Computed values

compound & method & remark & log10 of an upper bound on the high-pressure rate constant in s⁻¹ at 200 °C & log10 of an upper bound on the high-pressure rate constant in s⁻¹ at 300 °C & log10 of an upper bound on the high-pressure rate constant in s⁻¹ at 400 °C \\
\hline
gas-phase reaction Si(GeH3)F3 → SiF3 + GeH3 & a collision-limit estimate on PBE0-D3(BJ) & not checked against measurements & -17.2 & -11.0 & -6.7 \\